Calculated properties

- wurtzite AlN, gallium–zinc complex (Ga_Al–Zn_Al), net charge 0, electron spin 1/2, roughly Cs local symmetry: DD-PBE0 on HSE06 geometries total net spin on aluminum atoms 0.00 electrons, total net spin on gallium atoms 0.00 electrons, total net spin on nitrogen atoms 0.95 electrons, total net spin on zinc atoms 0.05 electrons
- theta-Al2O3, magnesium–silicon complex (Mg_Al–Si_Al), q = +1, S = 1/2, 4-fold and 6-fold coordinated Al sites with mean O–Al distances of 1.77 and 1.93 Å, approximate C1 symmetry: PBEsol on HSE06 geometries (remark: HSE06, which gave the structure, may spread the hole too far) total net spin on aluminum atoms -0.01 electrons, total net spin on magnesium atoms 0.00 electrons, total net spin on oxygen atoms 1.01 electrons, total net spin on silicon atoms 0.00 electrons